Computed values

Q: What does HSE06@PBE give for PbSrZr2O6 in Cmmm?
A: The theoretical energy gap is 4.2 eV.

Q: What does PBE give for orthorhombic ordered Ge₀.₂₅Si₀.₇₅O₂ in Fmm2, no. 42?
A: The theoretical energy gap is 4.7 eV.

Q: What does HSE06@PBE give for Ga4Se3S in P3m1 (+2% biaxial strain in the (0001) plane)?
A: The theoretical energy gap is 1.1 eV.

Q: What does PBE give for a free-standing 2D crystal of Pd₅CoBr₂?
A: The theoretical energy gap is 0.0 eV.

Q: What does PBE0@PBE give for Mg2CdZnO4 in Pm (+2% biaxial strain in the (001) plane)?
A: The theoretical energy gap is 3.5 eV.

Q: What does PBE give for tetragonal LiSbSe₂ in I4₁/amd, no. 141 (+1.5% biaxial strain in (100), no Poisson relaxation)?
A: The theoretical energy gap is 0.0 eV.

Q: What does HSE06@PBE give for tetragonal La₂MgO₄ in I4/mmm, no. 139 (+0.8% equibiaxial strain in (001))?
A: The theoretical energy gap is 4.2 eV.

Q: What does PBE0@PBE give for tetragonal Al₂LuLaO₆ in P4/mmm, no. 123 (pressure: 6 GPa)?
A: The theoretical energy gap is 5.7 eV.

Task: estimate the PBEsol result for tetragonal Co₂SrAs₂ in I4/mmm, no. 139 (+4.5% shear deformation between [001] and [110]).
Answer: theoretical energy gap 0.0 eV

Q: What does HSE06@PBE give for tetragonal TaK₃O₈ in I-42m, no. 121?
A: The theoretical energy gap is 5.6 eV.

Task: estimate the PBE result for hexagonal WGe in P-6m2, no. 187.
Answer: theoretical energy gap 0.0 eV

Task: estimate the PBE result for hexagonal BiInAu₄ in P-6m2, no. 187 (pressure: 8 GPa).
Answer: theoretical energy gap 0.0 eV